Computed values

Crystal & Space group & Case & Method & Remark & Result \\
\hline
Ti3NbGe5Si3 & P2, #3 & point defect Cu_Ge (next to 4 Ge, 1 Nb, 5 Si and 4 Ti), 1 in 15 & HSE06 & - & density of states within about 0.4 eV of the Fermi energy 0.287 states/eV per atom \\
BaSr2SnN & P2/m, #10 & point defect Rb_Ba, 1 in 6 & HSE06 & - & density of states within about 0.4 eV of the Fermi energy 0.788 states/eV per atom \\
VWTaC3 & P3m1 & Cr substituting for V, 1 in 4 & r2SCAN & doubtful: the cells may be in different spin or electronic states, so their differences needn't come from the stated change & density of states within about 0.4 eV of the Fermi energy 0.422 states/eV per atom; total magnetization of the cell 4.382 Bohr magnetons \\
BaNiSnGe2 & I4mm, #107 & - & BEEF-vdW & - & density of states within about 0.4 eV of the Fermi energy 0.424 states/eV per atom \\
Pt3Sn4 & R-3m, #166 & - & r2SCAN & - & density of states within about 0.4 eV of the Fermi energy 0.308 states/eV per atom \\
Cu2ZnGeS2Te2 & Fmm2, #42 & point defect Zn_Ge (q = 0), 32-atom cell & SOGGA & - & density of states within about 0.4 eV of the Fermi energy 0.271 states/eV per atom \\
Sc3InN2 & P63/mmc, #194 & point defect C_N, 1 in 12 & r2SCAN+SOC & doubtful & density of states within about 0.4 eV of the Fermi energy 0.327 states/eV per atom \\
Nb5V3C3N5 & P3m1, #156 & point defect Hf_Nb (site 1 of 5), 20% Hf & r2SCAN & - & density of states within about 0.4 eV of the Fermi energy 0.547 states/eV per atom \\
Mg2RuGa3 & R-3m, #166 & - & PBEsol & - & density of states within about 0.4 eV of the Fermi energy 0.398 states/eV per atom \\
CaLaNi4In2 & Pmm2, #25 & - & HSE12 & - & density of states within about 0.4 eV of the Fermi energy 0.438 states/eV per atom \\
L10 NiPt & P4/mmm, #123 & point defect Ru_Ni, 1 in 16 & PBEsol & - & density of states within about 0.4 eV of the Fermi energy 1.500 states/eV per atom; electron spin polarization in an energy window around EF -28.56 %; highest spin magnetic moment among all atomic sites 0.709 Bohr magnetons \\
SrNb7O9 & P4/mmm, #123 & point defect V_O (q = 0) (site 2 of 4), 34-atom cell & MS1 & - & density of states within about 0.4 eV of the Fermi energy 0.298 states/eV per atom \\
Mg2In9Sn & P4/mmm & Al substituting for Mg, 1 in 4 & PBEsol & - & density of states within about 0.4 eV of the Fermi energy 0.435 states/eV per atom \\
TaPt9Ga2 & P4/mmm, #123 & point defect Cd_Ga, 1 in 8 & HSE06 & - & density of states within about 0.4 eV of the Fermi energy 0.356 states/eV per atom \\
MoRh2Co & I4/mmm & neutral Rh vacancy, 32-atom cell & PBEsol & - & density of states within about 0.4 eV of the Fermi energy 1.041 states/eV per atom; electron spin polarization in an energy window around EF -20.82 %; total magnetization of the cell 11.8 Bohr magnetons; highest spin magnetic moment among all atomic sites 1.349 Bohr magnetons \\
In4GaAlSb6 & C2, #5 & - & HSE06 & - & density of states within about 0.4 eV of the Fermi energy 0.346 states/eV per atom \\
SrCuSb & P4/nmm, #129 & - & LDA & - & density of states within about 0.4 eV of the Fermi energy 0.137 states/eV per atom \\
Ca5Mg & P4/mmm & neutral Ca vacancy (site 3 of 3), 24-atom cell & HSE12s & - & density of states within about 0.4 eV of the Fermi energy 0.899 states/eV per atom \\
Ag4Al3 & P1, #1 & point defect B_i (q = 0), 28-atom cell & PBEsol & - & density of states within about 0.4 eV of the Fermi energy 0.281 states/eV per atom \\
Mg2RhAl3 & P63/mmc, #194 & point defect Al_Rh (q = 0), 36-atom cell & PBEsol & - & density of states within about 0.4 eV of the Fermi energy 0.342 states/eV per atom \\
ZrRh3Ge2 & P63/mmc & - & PBEsol & - & density of states within about 0.4 eV of the Fermi energy 0.354 states/eV per atom; Voigt–Reuss–Hill shear modulus 77.89 GPa; Hill-averaged Young's modulus 207.6 GPa; elastic tensor component C11 336.1 GPa; elastic tensor component C12 184.0 GPa; elastic tensor component C13 135.6 GPa \\
ZrCrNi4 & F-43m & - & r2SCAN & not the ground state & density of states within about 0.4 eV of the Fermi energy 0.842 states/eV per atom; electron spin polarization in an energy window around EF -9.28 %; highest spin magnetic moment among all atomic sites 3.640 Bohr magnetons \\
In7N6As & P1 & neutral N vacancy (site 3 of 6), 28-atom cell & LDA & - & density of states within about 0.4 eV of the Fermi energy 0.145 states/eV per atom \\
Ti2Co3NiAl10 & Amm2, #38 & - & rMS-RPBEl & - & density of states within about 0.4 eV of the Fermi energy 0.423 states/eV per atom \\